Simulation summary

We ran HSEsol on As on Si's site next to Ga on Si's site in α-quartz SiO2 (P3221) (in its lowest form at each charge) (remark: the supercell may bias an open shell's anisotropy; not checked against measurements) and found that its gradient of formation energy against tensile biaxial strain, (001) plane, charge +1, p-type limit (E_F at VBM) is 15 meV/%, its dE_f/dε for uniaxial stress ∥ [100] (ε > 0 in tension, q = +1, E_F = E_VBM, min. over orientations) is -2 meV/% and its upper limit over orientations of the formation energy vs. tensile strain slope, uniaxial stress along [100], charge +1, Fermi energy at the valence band edge is 23 meV/%.
We ran HSE06 ΔSCF on r²SCAN geometries on the Ti–F complex (Ti_Hf–Fᵢ) in monoclinic hafnium(IV) oxide (charge -1, atom: F with 3 Hf at 2.18 to 2.35 Å and 6 O at 2.26 to 2.59 Å, part of the defect) (remark: such values missed their lab check, which had only other elements) and found that its F 1s BE shift referenced to the fluorine-on-oxygen defect with charge +1 is -2.10 eV.